Within AMSET without the carriers' screening of phonons (r²SCAN's bands fitted to HSE06's, with spin-orbit coupling), As4Mg (#92) (temperature: 900, bands: hse06, carriers: electrons, doping: 19) is found to have a Seebeck coefficient with 10¹⁹ electrons per cm³ at 900 K by AMSET of -526 μV/K, a peak power factor with electrons at 900 K by AMSET of 39.3 μW/(cm K²), a peak power factor with electrons at 900 K by AMSET along the best axis of 52.3 μW/(cm K²), a ratio of the best axis's peak power factor with electrons at 900 K by AMSET to the worst axis's at that doping of 3.7 and a peak figure of merit with electrons at 900 K for an assumed lattice of 1.63.

Ni5Sb4Se (#194) was studied in DFT-r2SCAN, where its volume equals 17 Å³/atom.